Simulation summary

compound; case; functional; remark; lower limit of log_10[R_uptake(Pt(111))/R_uptake(SiO₂)] at 150 °C; lower limit of log_10[R_uptake(Pt(111))/R_uptake(SiO₂)] at 250 °C; lower limit of log_10[R_uptake(Pt(111))/R_uptake(SiO₂)] at 350 °C; orders of magnitude by which uptake on Pt(111) is faster than on SiO₂ at 150 °C, upper limit; orders of magnitude by which uptake on Pt(111) is faster than on SiO₂ at 250 °C, upper limit; orders of magnitude by which uptake on Pt(111) is faster than on SiO₂ at 350 °C, upper limit
clean Pt(111) vs. amorphous SiO₂ with 4.1 OH/nm²; initial uptake of tricarbonyl(1,3-cyclohexadiene)ruthenium with no inhibitor, 10 Pa precursor partial pressure; transition-state theory on rev-vdW-DF2//r2SCAN+rVV10 (no better than guessing on published processes); "this method missed its lab check on sticking probabilities; first steps on ideal surfaces, not a film's selectivity; one patch of a glass that a learned potential made; the limits are for a further step that takes 1 s or no time; the slab has a lower form; this approach missed its lab check on selectivity; uptake on Pt(111) may be too high; uptake on SiO2 may be too low"; 5.1; 5.2; 5.3; 14.5; 14.6; 12.9